Calculated properties

| formula | theory | remark | result |
|---|---|---|---|
| rock-salt MgO(100) grown on hexagonal Co(0001) | r2SCAN+rVV10 | this method missed its lab check | static permittivity of the film along the normal 9.81 |
| Sn(100) on HfO2(101) (tetragonal zirconia structure) | r2SCAN+rVV10 | this method failed a lab check: a work of adhesion's change between two substrates | work of separation 0.53 J/m²; work of adhesion (at most twice the metal's surface energy) 0.53 J/m²; contact angle 96 degrees |